DFT results

* graţianite (Bi$_2$MnS$_4$): r2SCAN meta-GGA Mn spin moment magnitude (with SOC) 4.30 μ_B
* PtZnAl$_2$ (Cmcm): r2SCAN meta-GGA volume per atom 15.6 Å³ per atom
* Sr$_3$RhO$_6$ (R$\bar{3}$): r2SCAN meta-GGA calculated E$_g$ 0.70 eV
* RhGaSb (F-43m): r2SCAN meta-GGA elastic stiffness C11 160 GPa, elastic stiffness C12 107 GPa, elastic stiffness C44 24.5 GPa